Simulation summary

We ran PBEsol on the (100) surface of TiW2 in Fmmm (9.5 Å film) and found that its density of states within about 0.2 eV of the Fermi energy is 1.182 states/eV per atom.

We ran r²SCAN on cubic strontium fluoride(110) in Fm-3m, No. 225 (film thickness 8.2 Å) and found that its ionisation energy is 6.9 eV. When SrF2 (Fm-3m) is measured, the ionisation energy is 10.96 eV (printed as work function, Fermi energy plus half the gap).

We ran SevenNet-l3i5 (machine-learned potential) on Ti2ZrNbSi8 in Cm, No. 8 and found that its ΔE_f is -0.6 eV/atom.

We ran PBE on Cd substituting for In (4-fold site) in In2GaAlO6 in Cm (1 in 6) and found that its total magnetic moment per cell is 0.999 μ_B and its largest on-site spin moment is 0.330 μ_B.